Computed values

Crystal, System, Method, Remark, Result
amorphous indium zinc oxide with an atomic In:Zn ratio of 5:1, "11 O atoms (those within 4 Å of the defect) at an O vacancy (charge 0; the missing O was bonded to 3 In; nearest metals In at 1.6 Å, In at 1.9 Å, In at 2.1 Å, In at 3.6 Å and In at 3.6 Å)", r2SCAN meta-GGA, not checked against measurements; a learned potential made the glass, average initial-state O 1s core-level binding energy shift relative to the same atoms in the defect-free structure 0.02 eV
amorphous gallium zinc oxide with an atomic Ga:Zn ratio of 5:1, "12 O atoms (those within 4 Å of the defect) at an O vacancy holding one H (charge +1; as H on metal; the missing O was bonded to 2 Ga and 1 Zn; nearest metals Ga at 1.6 Å, Zn at 2.3 Å, Ga at 2.8 Å, Ga at 2.8 Å and Ga at 3.2 Å)", r2SCAN meta-GGA, "not checked against measurements; a learned potential made the glass; without the cell's charged background, about 0.2 eV higher per unit of positive charge", average initial-state O 1s core-level binding energy shift relative to the same atoms in the defect-free structure 0.14 eV
amorphous In-Ga-Zn oxide (In:Ga:Zn = 5:1:3), "12 O atoms (those within 4 Å of the defect) at an O vacancy (charge 0; the missing O was bonded to 2 In and 2 Zn; nearest metals Zn at 1.6 Å, Zn at 1.7 Å, In at 2.0 Å, In at 2.3 Å and Ga at 3.3 Å)", r2SCAN meta-GGA, not checked against measurements; a learned potential made the glass; the structure isn't a minimum in HSE06, average initial-state O 1s core-level binding energy shift relative to the same atoms in the defect-free structure 0.05 eV
amorphous In-Ga-Zn oxide (In:Ga:Zn = 4:1:1), "12 O atoms (those within 4 Å of the defect) at an O vacancy (charge 0; the missing O was bonded to 4 In; nearest metals In at 1.8 Å, In at 2.1 Å, In at 2.2 Å, In at 2.8 Å and In at 3.5 Å)", r2SCAN meta-GGA, not checked against measurements; a learned potential made the glass; includes a lasting rearrangement of the glass, average initial-state O 1s core-level binding energy shift relative to the same atoms in the defect-free structure -0.04 eV
"In-Ga-Zn oxide (amorphous, 1:4:1 metal atomic ratio)", "102 O atoms, undefected host, quenched structure no. 6", r2SCAN meta-GGA, not checked against measurements; a learned potential made the glass, "initial-state O 1s BE shift vs. the overall O mean, averaged over the 23 atoms with 2 Ga and 1 Zn nearest neighbors -0.02 eV; initial-state O 1s BE shift vs. the overall O mean, averaged over the 3 atoms with 2 Ga and 2 Zn nearest neighbors 0.25 eV; average initial-state O 1s binding energy shift of the 21 atoms coordinated by 3 Ga, relative to the average over all O atoms 0.18 eV; initial-state O 1s BE shift vs. the overall O mean, averaged over the 7 atoms with 2 In and 1 Ga nearest neighbors 0.03 eV; initial-state O 1s BE shift vs. the overall O mean, averaged over the 23 atoms with 1 In and 2 Ga nearest neighbors 0.06 eV; mean O 1s core-level binding-energy shift for the 3 sites with 1 In, 2 Ga and 1 Zn nearest neighbors (initial state, relative to the mean of all O sites) 0.03 eV"
amorphous HfO2 on amorphous In3GaZn2O8, model's 2 O atoms bonded to three Hf and one In in the amorphous HfO2 in a stack, PBEsol on HSE06 geometries, atoms' shifts narrowly missed their lab check; one small model of the interface, mean initial-state O 1s binding energy shift relative to the average in the amorphous HfO2 interior 0.66 eV; minimum initial-state ΔBE(O 1s) vs. mean line in the a-HfO2 interior 0.59 eV; highest initial-state O 1s binding energy shift with respect to the average inside the a-HfO2 0.74 eV
amorphous indium gallium oxide with an atomic In:Ga ratio of 1:2, "12 non-hydroxyl O atoms (those within 4 Å of the defect) at interstitial H (charge +1; as a hydroxyl; nearest metals Ga at 2.4 Å, In at 2.6 Å, In at 2.7 Å, In at 3.0 Å and Ga at 3.1 Å)", r2SCAN meta-GGA, "not checked against measurements; a learned potential made the glass; without the cell's charged background, about 0.2 eV higher per unit of positive charge", average initial-state O 1s core-level binding energy shift relative to the same atoms in the defect-free structure 0.12 eV
"In-Ga-Zn oxide (amorphous, 2:3:1 metal atomic ratio)", "13 non-hydroxyl O atoms (those within 4 Å of the defect) at interstitial H (charge +1; as a hydroxyl; nearest metals Ga at 2.5 Å, Ga at 2.6 Å, Ga at 2.6 Å, Zn at 2.7 Å and In at 2.8 Å)", r2SCAN meta-GGA, "not checked against measurements; a learned potential made the glass; without the cell's charged background, about 0.2 eV higher per unit of positive charge", average initial-state O 1s core-level binding energy shift relative to the same atoms in the defect-free structure 0.13 eV
"In-Ga-Zn oxide (amorphous, 3:1:1 metal atomic ratio)", "15 O atoms (those within 4 Å of the defect) at an O vacancy holding one H (charge +1; as H on metal; the missing O was bonded to 3 In and 1 Zn; nearest metals In at 2.1 Å, In at 2.2 Å, Zn at 2.2 Å, In at 2.4 Å and Ga at 2.9 Å)", r2SCAN meta-GGA, "not checked against measurements; a learned potential made the glass; without the cell's charged background, about 0.2 eV higher per unit of positive charge", average initial-state O 1s core-level binding energy shift relative to the same atoms in the defect-free structure 0.18 eV
amorphous indium gallium oxide with an atomic In:Ga ratio of 3:1, "13 O atoms (those within 4 Å of the defect) at an O vacancy (charge 0; the missing O was bonded to 3 In and 1 Ga; nearest metals Ga at 1.6 Å, In at 2.0 Å, In at 2.3 Å, In at 2.7 Å and Ga at 3.4 Å)", r2SCAN meta-GGA, not checked against measurements; a learned potential made the glass; it may ionize in a larger cell, average initial-state O 1s core-level binding energy shift relative to the same atoms in the defect-free structure 0.06 eV
amorphous In-Ga-Zn oxide (In:Ga:Zn = 3:2:1), "12 O atoms (those within 4 Å of the defect) at an O vacancy (charge 0; the missing O was bonded to 2 In and 1 Ga; nearest metals In at 1.7 Å, In at 1.9 Å, Ga at 2.6 Å, Ga at 3.1 Å and Ga at 3.4 Å)", r2SCAN meta-GGA, not checked against measurements; a learned potential made the glass, average initial-state O 1s core-level binding energy shift relative to the same atoms in the defect-free structure -0.08 eV
amorphous indium gallium oxide with an atomic In:Ga ratio of 1:1, "16 O atoms (those within 4 Å of the defect) at an O vacancy holding two H (charge 0; as two H on metals; the missing O was bonded to 2 In and 1 Ga; nearest metals Ga at 1.7 Å, In at 2.2 Å, In at 2.2 Å, In at 3.6 Å and Ga at 3.7 Å)", r2SCAN meta-GGA, not checked against measurements; a learned potential made the glass, average initial-state O 1s core-level binding energy shift relative to the same atoms in the defect-free structure -0.02 eV
amorphous Ga2O3, "15 O atoms (those within 4 Å of the defect) at an O vacancy holding one H (charge -1; as H on metal; the missing O was bonded to 3 Ga; nearest metals Ga at 1.9 Å, Ga at 1.9 Å, Ga at 2.0 Å, Ga at 2.6 Å and Ga at 3.2 Å)", r2SCAN meta-GGA, "not checked against measurements; a learned potential made the glass; metals trap two of the electrons; without the cell's charged background, about 0.2 eV higher per unit of positive charge", average initial-state O 1s core-level binding energy shift relative to the same atoms in the defect-free structure -0.18 eV
amorphous gallium zinc oxide with an atomic Ga:Zn ratio of 2:1, "10 non-hydroxyl O atoms (those within 4 Å of the defect) at interstitial H (charge -1; as a hydroxyl; nearest metals Zn at 2.3 Å, Ga at 2.5 Å, Ga at 3.1 Å, Zn at 3.4 Å and Ga at 3.4 Å)", r2SCAN meta-GGA, "not checked against measurements; a learned potential made the glass; metals trap two of the electrons; without the cell's charged background, about 0.2 eV higher per unit of positive charge", average initial-state O 1s core-level binding energy shift relative to the same atoms in the defect-free structure -0.15 eV
low-density amorphous InGaZnO4 (5.24 g/cm³), "8 O atoms (those within 4 Å of the defect) at an O vacancy (charge 0; the missing O was bonded to 2 Ga and 1 Zn; nearest metals Ga at 1.3 Å, Ga at 1.5 Å, Zn at 3.1 Å, Ga at 3.9 Å and In at 3.9 Å)", r2SCAN meta-GGA, not checked against measurements; a learned potential made the glass, average initial-state O 1s core-level binding energy shift relative to the same atoms in the defect-free structure -0.04 eV
amorphous In-Ga-Zn oxide (In:Ga:Zn = 1:1:2), "15 O atoms (those within 4 Å of the defect) at an O vacancy holding one H (charge -1; as H on metal; the missing O was bonded to 1 In, 1 Ga and 2 Zn; nearest metals In at 1.7 Å, Zn at 2.1 Å, Zn at 2.2 Å, Ga at 2.6 Å and Ga at 3.5 Å)", r2SCAN meta-GGA, "not checked against measurements; a learned potential made the glass; metals trap two of the electrons, and in HSE06 such forms are almost never as stable as charge +1; without the cell's charged background, about 0.2 eV higher per unit of positive charge", average initial-state O 1s core-level binding energy shift relative to the same atoms in the defect-free structure -0.13 eV
amorphous indium gallium oxide with an atomic In:Ga ratio of 2:1, "12 O atoms (those within 4 Å of the defect) at an O vacancy holding one H (charge +1; as H on metal; the missing O was bonded to 2 In and 2 Ga; nearest metals Ga at 2.0 Å, In at 2.0 Å, In at 2.2 Å, Ga at 2.5 Å and Ga at 3.7 Å)", r2SCAN meta-GGA, "not checked against measurements; a learned potential made the glass; without the cell's charged background, about 0.2 eV higher per unit of positive charge", average initial-state O 1s core-level binding energy shift relative to the same atoms in the defect-free structure 0.13 eV
amorphous gallium zinc oxide with an atomic Ga:Zn ratio of 1:2, "10 non-hydroxyl O atoms (those within 4 Å of the defect) at interstitial H (charge -1; as a hydroxyl; nearest metals Zn at 2.4 Å, Ga at 2.6 Å, Zn at 2.6 Å, Ga at 2.6 Å and Zn at 3.0 Å)", r2SCAN meta-GGA, "not checked against measurements; a learned potential made the glass; metals trap two of the electrons, and in HSE06 such forms are almost never as stable as charge +1; without the cell's charged background, about 0.2 eV higher per unit of positive charge", average initial-state O 1s core-level binding energy shift relative to the same atoms in the defect-free structure -0.12 eV
amorphous In-Ga-Zn oxide (In:Ga:Zn = 5:1:6), "9 non-hydroxyl O atoms (those within 4 Å of the defect) at interstitial H (charge -1; as a hydroxyl; nearest metals Zn at 2.3 Å, Zn at 2.4 Å, Zn at 2.5 Å, In at 2.5 Å and Zn at 2.8 Å)", r2SCAN meta-GGA, "not checked against measurements; a learned potential made the glass; it may ionize in a larger cell; metals trap two of the electrons, and in HSE06 such forms are almost never as stable as charge +1; without the cell's charged background, about 0.2 eV higher per unit of positive charge", average initial-state O 1s core-level binding energy shift relative to the same atoms in the defect-free structure -0.14 eV
amorphous Ga-Zn oxide (Ga:Zn = 1:1), "11 O atoms (those within 4 Å of the defect) at an O vacancy (charge +2; the missing O was bonded to 2 Ga and 2 Zn; nearest metals Ga at 1.9 Å, Zn at 2.2 Å, Zn at 2.3 Å, Ga at 3.3 Å and Zn at 3.6 Å)", r2SCAN meta-GGA, "not checked against measurements; a learned potential made the glass; includes a lasting rearrangement of the glass; without the cell's charged background, about 0.2 eV higher per unit of positive charge", average initial-state O 1s core-level binding energy shift relative to the same atoms in the defect-free structure 0.09 eV
amorphous indium zinc oxide with an atomic In:Zn ratio of 1:3, "12 O atoms (those within 4 Å of the defect) at an O vacancy (charge 0; the missing O was bonded to 4 Zn; nearest metals Zn at 1.6 Å, Zn at 1.8 Å, Zn at 1.9 Å, Zn at 2.1 Å and Zn at 3.5 Å)", r2SCAN meta-GGA, not checked against measurements; a learned potential made the glass, average initial-state O 1s core-level binding energy shift relative to the same atoms in the defect-free structure 0.15 eV
"In-Ga-Zn oxide (amorphous, 1:2:1 metal atomic ratio)", "12 O atoms (those within 4 Å of the defect) at an O vacancy holding one H (charge -1; as H on metal; the missing O was bonded to 1 In and 2 Ga; nearest metals Ga at 1.9 Å, Ga at 1.9 Å, Zn at 3.0 Å, Ga at 3.1 Å and Ga at 3.2 Å)", r2SCAN meta-GGA, "not checked against measurements; a learned potential made the glass; it may ionize in a larger cell; metals trap two of the electrons, and in HSE06 such forms are almost never as stable as charge +1; includes a lasting rearrangement of the glass; without the cell's charged background, about 0.2 eV higher per unit of positive charge", average initial-state O 1s core-level binding energy shift relative to the same atoms in the defect-free structure 0.01 eV
amorphous gallium zinc oxide with an atomic Ga:Zn ratio of 1:5, "11 non-hydroxyl O atoms (those within 4 Å of the defect) at interstitial H (charge -1; as a hydroxyl; nearest metals Ga at 2.4 Å, Zn at 2.6 Å, Zn at 2.7 Å, Zn at 2.8 Å and Zn at 2.8 Å)", r2SCAN meta-GGA, "not checked against measurements; a learned potential made the glass; metals trap two of the electrons, and in HSE06 such forms are almost never as stable as charge +1; includes a lasting rearrangement of the glass; without the cell's charged background, about 0.2 eV higher per unit of positive charge", average initial-state O 1s core-level binding energy shift relative to the same atoms in the defect-free structure -0.09 eV
amorphous indium zinc oxide with an atomic In:Zn ratio of 1:1, "11 O atoms (those within 4 Å of the defect) at an O vacancy (charge +2; the missing O was bonded to 3 In and 1 Zn; nearest metals In at 2.0 Å, Zn at 2.2 Å, In at 2.4 Å, In at 2.5 Å and In at 3.5 Å)", r2SCAN meta-GGA, "not checked against measurements; a learned potential made the glass; without the cell's charged background, about 0.2 eV higher per unit of positive charge", average initial-state O 1s core-level binding energy shift relative to the same atoms in the defect-free structure 0.05 eV